First-principles data

| formula | space group | theory | remark | mixing energy relative to In$_4$N$_2$PAs and Al$_4$N$_2$PAs in the Pmm2 structure [meV atom⁻¹] |
|---|---|---|---|---|
| Al2In2N2PAs | Pmm2 | r²SCAN+rVV10 | doubtful: it includes the strain energy of another functional's geometry | 14.27 |